Q: What does HSE03 give for Zr3W2 (I4/mmm) (+1.6% uniaxial strain along [001])?
A: The atomic volume is 20 Å³/atom.

Q: What does HSE give for VRu₃ (Pm3̄m)?
A: The single-crystal elastic constant C44 is 207.4 GPa, the Voigt-Reuss-Hill Poisson ratio ν_VRH is 0.279, the longitudinal acoustic velocity (polycrystalline average) is 6.989 km s⁻¹, the speed of sound (shear waves, polycrystal) is 3.868 km s⁻¹ and the Debye temperature ΘD from the average sound velocity is 543.1 K.

Task: estimate the GGA-PBEsol result for BaMoF₆ (R3̄) (under +3.38% shear between [112̄0] and [0001]).
Answer: spin polarisation of the electronic states near the Fermi level 100 %, largest local magnetic moment (spin contribution) 1.677 μB, energy relative to the unstrained structure 2.038 meV/atom and σ_shear 0.861 GPa

Q: What does r²SCAN+D3(BJ) give for GaAlSe₃ (Cmc2₁) (ε_[001] = +2%, uniaxial)?
A: The energy relative to the unstrained structure is 3.431 meV/atom and the σ_uniaxial (tensile > 0) is 2.434 GPa.

Task: estimate the r²SCAN result for Cs₂PF₆ (Fm3̄m) (remark: doubtful: the average over energy may be far from the value at the Fermi level itself, and can even change the other way).
Answer: density of states within about 0.2 eV of the Fermi energy 0.468 states/eV per atom

Q: What does HSE give for NiPbH₆ (R3̄m)?
A: The ΔEf is 0.2 eV per atom.

Q: What does GGA-PBEsol give for Eu3Sn2Se2Te3 (C2/m)?
A: The D_calc is 6.787 g/cm^3, the average nearest-neighbour interatomic distance is 3.073 angstrom, the cell parameter a is 14.55 angstrom, the lattice parameter b is 4.373 angstrom, the c lattice constant is 10.92 angstrom and the lattice angle β of the conventional cell is 119.7 degrees.

Q: What does GGA-PBEsol give for K₂VBr₆ (Fm3̄m) (spin-polarized, FM)?
A: The cell parameter a is 10.15 angstrom, the D_calc is 3.860 g/cm^3 and the average nearest-neighbour interatomic distance is 2.715 angstrom.